Computed values

With r²SCAN, we obtain for Pt6Ge2S (P-62m) a calculated density of 15.80 g/cm^3, a mean distance to the closest neighbouring atom of 2.386 Å, a lattice constant a of 6.917 Å, a unit-cell edge length c of 3.420 Å and a Pt-site bond distance averaged over the first neighbor shell of 2.841 Å.